Sc2Te3(131) [C2/m, no. 12], top layer Sc2Te3, then Sc2Te3, from the bulk band edges; HSE; ionization energy: 4.98 eV
Ca4Al2Si2O11(100) [C2, no. 5], top layer Ca, then half a layer of O and O, from the bulk band edges; HSE; ionization energy: 6.61 eV
BaSr3Bi2O(110) [I4mm, no. 107], top layer half a layer of Sr, then BaSrBi2O, from the bulk band edges; HSE; ionization energy: 2.57 eV
Ag2MgInF7(110) [Imma, no. 74], top layer half a layer of F, then F and 2 F, from the bulk band edges; r²SCAN; ionization energy: 6.86 eV
ferroelectric orthorhombic HfO2(210), top layer HfO, then HfO and O, from the bulk band edges; HSE; ionization energy: 7.74 eV
W2MoSe6(0001) [P3m1, no. 156], top layer Se, then W, Se, Se and Mo, from the bulk band edges; HSE; ionization energy: 5.25 eV
NaBa2ReO6 [Fm-3m], (100) surface, ending in NaReO4 over O, from the bulk band edges; HSE; ionization energy: 7.70 eV
Pb4Zr3TiO12(010) [Cm, no. 8], top layer half a layer of Pb2Zr2O2, then O, from the bulk band edges; r²SCAN; ionization energy: 5.09 eV
InMoO4(111) [Cmmm, no. 65], top layer O, then O and InMo, from the bulk band edges; r2SCAN+U; ionization energy: 6.00 eV
Sr2SiO4 [Fddd], (111) surface, ending in Sr over O, from the bulk band edges; r²SCAN; ionization energy: 3.39 eV
cubic perovskite KMnF3(210) [Pm-3m, no. 221], top layer MnF2, then KF, from the bulk band edges; HSE; ionization energy: 5.74 eV
Cu3PSe3S(110) [Cm, no. 8], top layer half a layer of Cu, then Se, Cu and S, from the bulk band edges; HSE; ionization energy: 5.07 eV
Ba6Y2W3O18(0001) [R-3m, no. 166], top layer Ba, then 3 O, from the bulk band edges; HSE; ionization energy: 5.75 eV
Y11Nb3O24 [P1], (-112) surface, ending in O over 5 O, from the bulk band edges; HSE; ionization energy: 7.23 eV
Cs3Yb(SO4)3(010) [Cc, no. 9], top layer Cs (out of CsO), then O (out of CsO) and Cs, from the bulk band edges; r²SCAN; ionization energy: 5.75 eV
rocksalt CaO(110) [Fm-3m, no. 225], top layer half a layer of CaO, then CaO, from the bulk band edges; r²SCAN; ionization energy: 4.42 eV